Simulation summary

MnCrRhCo (space group P4/nmm), 1 + 1 superlattice; DFT-LDA; electronic density of states near the Fermi level (within about 0.4 eV) 1.135 states/eV per atom; spin polarisation in the vicinity of the Fermi level 42.49 %; max. atomic spin moment m_s 3.076 μB
ordered TaSi₀.₅Ge₀.₅ (space group Pmm2); PW91; electronic density of states near the Fermi level (within about 0.4 eV) 0.403 states/eV per atom
ordered PdGe₀.₅Si₀.₅ (space group Pmc2₁); r²SCAN; electronic density of states near the Fermi level (within about 0.4 eV) 0.251 states/eV per atom
InTlK₂O₂Se₂ (space group Pmm2), 1 + 1 superlattice; PBE+D3(BJ); electronic density of states near the Fermi level (within about 0.4 eV) 0.204 states/eV per atom
WTaSe₂S₂ (space group P6̄m2), 2 + 2 superlattice; r²SCAN+rVV10 (remark: doubtful); electronic density of states near the Fermi level (within about 0.4 eV) 0.363 states/eV per atom
C15 HfNi2 (space group Fd-3m); GGA-PBE; electronic density of states near the Fermi level (within about 0.4 eV) 0.772 states/eV per atom
Al₂CuCo (space group P4/mmm); r²SCAN; electronic density of states near the Fermi level (within about 0.4 eV) 0.285 states/eV per atom; spin polarisation in the vicinity of the Fermi level 1.59 %; max. atomic spin moment m_s 0.725 μB
HfTiTaNbN4 (space group P2/m), 1 + 1 superlattice; LAK; electronic density of states near the Fermi level (within about 0.4 eV) 0.385 states/eV per atom